Computed values

Formula & Space group & System & Method & Remark & Surface energy [J m-2] \\
\hline
Rh2NiZn3 & P-3m1 & (10-10) surface, 3.6 Å film & BEEF-vdW & doubtful: it includes the strain energy of another functional's geometry & 1.72 \\
tetragonal VMo2B2 & P4/mbm, tetragonal & (101) surface plane, 8.2 Å thick film & hybrid DFT (HSE06) & doubtful: it includes the strain energy of another functional's geometry & 3.84 \\
CaSnN2 & R-3m & (10-10) surface, 9.5 Å film & DFT (r2SCAN) & - & 2.40 \\
SrLaAg2Ge2 & P-3m1 & (11-20) surface, 4.5 Å film & DFT (r2SCAN) & - & 1.00 \\
MgScPtAu & F-43m & (110) surface, 6.9 Å film & MS0 & doubtful: it includes the strain energy of another functional's geometry & 1.27 \\
rhombohedral ordered Sr0.5Ca0.5Sn3 & R-3m, rhombohedral & (10-11) surface plane, 11.5 Å thick film & WC & doubtful: it includes the strain energy of another functional's geometry & 0.51 \\
tetragonal Fe3CoPt4 & P4/mmm, tetragonal & (110) surface plane, 9.5 Å thick film & WC & doubtful: it includes the strain energy of another functional's geometry & 2.71 \\
orthorhombic Ti3MoC3 & Cmcm, orthorhombic & (001) surface plane, 8.6 Å thick film & HSE12s & doubtful: it includes the strain energy of another functional's geometry & 1.89 \\
triclinic ordered In0.5Al0.5Se & P-1, triclinic & (100) surface plane, 14.8 Å thick film & hybrid DFT (HSE06) & doubtful: it includes the strain energy of another functional's geometry & 0.44 \\
rhombohedral YNi2CuGa4 & R-3m, rhombohedral & (11-20) surface plane, 8.1 Å thick film & hybrid DFT (HSE06) & doubtful: it includes the strain energy of another functional's geometry & 1.25 \\
monoclinic Sn3Se4 & C2/m, monoclinic & (001) surface plane, 6.2 Å thick film & MACE-MPA-0 (machine-learned potential) & - & 0.34 \\
trigonal ordered Cs0.5Na2.5Bi & P3m1, trigonal & (11-20) surface plane, 13.6 Å thick film & DFT (r2SCAN) & doubtful: it includes the strain energy of another functional's geometry & 0.33 \\
cubic Rb2NaRhF6 & Fm-3m, cubic & (110) surface plane, 6.0 Å thick film & r2SCAN+D3(BJ) & - & 0.63 \\
orthorhombic CeGaO3 & Pnma, orthorhombic & (001) surface plane, 5.4 Å thick film & PBEsol+SOC & - & 1.11 \\
tetragonal CdS & P42/mnm, tetragonal & (110) surface plane, 7.5 Å thick film & DFT (r2SCAN) & - & 1.20 \\
MgCdZnS3 & P63mc & (10-10) surface, 10.3 Å film & DFT-LDA & doubtful: it includes the strain energy of another functional's geometry & 0.93 \\
tetragonal ZrTaIr2 & P4/mmm, tetragonal & (110) surface plane, 8.4 Å thick film & DFT (r2SCAN) & - & 2.43 \\
BeCdHgTe3 & Cm & (010) surface, 8.7 Å film & DFT (r2SCAN) & - & 0.21 \\
trigonal Sr2CdO3 & P-3m1, trigonal & (11-20) surface plane, 10.6 Å thick film & MS-B86bl & doubtful: it includes the strain energy of another functional's geometry & 0.91 \\
rhombohedral Pb3SnS4 & R-3m, rhombohedral & (10-10) surface plane, 4.8 Å thick film & DFT-LDA & doubtful: it includes the strain energy of another functional's geometry & 0.42 \\
tetragonal Pt2Ni & I4/mmm, tetragonal & (001) surface plane, 5.5 Å thick film & HSEsol & doubtful: it includes the strain energy of another functional's geometry & 1.95 \\
tetragonal CaPtCuGa2 & P4/nmm, tetragonal & (100) surface plane, 8.5 Å thick film & DFT (r2SCAN) & - & 1.10 \\
tetragonal Ni4Au3 & I4/mmm, tetragonal & (100) surface plane, 4.1 Å thick film & vdW-DF2 & doubtful: it includes the strain energy of another functional's geometry & 1.15 \\
tetragonal CoCu8 & I4/mmm, tetragonal & (001) surface plane, 5.3 Å thick film & r2SCAN+rVV10 & doubtful: it includes the strain energy of another functional's geometry & 2.08 \\